HSE06 hybrid DFT gives a B substitutional on O (B_O) in cubic yttrium oxide (remark: the host's gap may be too narrow) a transition level ε(3+/4+) measured from the VBM of 2.94 eV, a transition level ε(3+/4+) measured down from the CBM of 2.72 eV, a transition level ε(2+/3+) measured from the VBM of 3.55 eV, a transition level ε(2+/3+) measured down from the CBM of 2.10 eV, a transition level ε(0/2+) measured from the VBM of 4.27 eV and a transition level ε(0/2+) measured down from the CBM of 1.39 eV. TASK on r2SCAN geometries gives 4H-SiC (P63mc) with Bi on 6.25% of the Si sites (3.0×10²¹ cm⁻³) (periodic array of neutral dopants, site beside 4 C (quasi-cubic), at the undoped r2SCAN lattice, site symmetry 3m, no spin-orbit coupling) (remark: not checked against measurements; another form is close in energy, and other methods may prefer it; its carriers are neither clearly free nor bound) a doping-induced shift of the lowest sublevel of the split valence band edge of -0.524 eV, a Bloch spectral weight of the lowest level of the split VBM of 8 %, an energy shift upon doping of the second-lowest component of the split valence band maximum of -0.017 eV and a SW of the 2nd-lowest VBM sublevel of 83 %. HSE06 on r2SCAN+rVV10 geometries gives a free-standing (100) film of 3 cation layers cut from β (C2/m) Ga2O3 (indexed on a 12.2 × 3.0 × 5.8 Å cell, bare) (remark: not checked against measurements; the k-mesh can miss a band edge) an E_vac − E_VBM at the surface with the higher E_vac of 9.07 eV, an ionization energy of the surface with the lower vacuum level of 6.87 eV, a χ (face with higher E_vac) of 6.10 eV, an EA (lower-vacuum-level face) of 3.90 eV and a calculated E_gap (counting any surface states) of 2.97 eV. PBE0-D3(BJ)//ωB97X-D3(BJ) gives the gas-phase ion-pair formation e⁻ + WO(NMe2)2 → WO(NMe2)⁺ + NMe2⁻ + e⁻ (remark: not checked against measurements; a ground state's spin is unsure) a reaction threshold energy from thermochemistry at 0 K of 10.84 eV.